First-principles data

DD-PBE0 on HSE06 geometries predicts that a nearest-neighbor V$_{\mathrm{O}}$–Ti$_{\mathrm{Hf}}$ pair in monoclinic HfO$_2$ (charge -2, spin 1, on the O site with 4 Hf at a mean 2.20 Å, about C1 symmetry, nucleus: Ti with 6 O at 2.13 to 2.29 Å, part of the defect and with the most spin) (remark: not checked against measurements; the sign means little, as η is near 1) has a ⁴⁷Ti QCC of 19.7 MHz. PBEsol on HSE06 geometries gives Ti on Si's site next to interstitial H in beta-Si3N4 in P63/m (charge 0, spin 1/2, about Cs symmetry, nucleus: Ti with 5 N at 1.91 to 2.54 Å and 1 H at 2.32 Å, part of the defect and with the most spin) (remark: not checked against measurements) a ⁴⁷Ti QCC of 54.6 MHz. r2SCAN on HSE06 geometries gives Fe$_{\mathrm{Ti}}$ in anatase TiO$_2$ (charge +1, spin 3/2, about D2d symmetry, nucleus: Ti with 6 O at 1.88 to 2.01 Å, 3.04 Å from the atom with the most spin, mean of 4 alike) (remark: not checked against measurements; a lower, rearranged state exists) a ⁴⁷Ti QCC of 7.51 MHz. DD-PBE0 on HSE06 geometries predicts that a nearest-neighbor V$_{\mathrm{Si}}$–Ti$_{\mathrm{Si}}$ pair in 4H-SiC in P6$_3$mc (4H polytype, charge -2, spin 1, on the hexagonal site of Si and the quasi-cubic site of Si, about Cs symmetry, nucleus: Ti with 4 C at 1.85 to 2.10 Å, part of the defect, 4.4 Å from the atom with the most spin) (remark: not checked against measurements) has a ⁴⁷Ti QCC of -38.3 MHz. r2SCAN on HSE06 geometries predicts that V$_{\mathrm{Ti}}$ in tetragonal TiSrO$_3$ in I4/mcm (charge -1, spin 1/2, about C1 symmetry, nucleus: Ti with 6 O at 1.78 to 2.39 Å, 3.39 Å from the atom with the most spin) (remark: this charge is never the stable one; the state is in doubt; some of the distortion may be the host's own) has a ⁴⁷Ti QCC of 41.9 MHz and a Voronoi spin population of the atom of 0.004 electrons.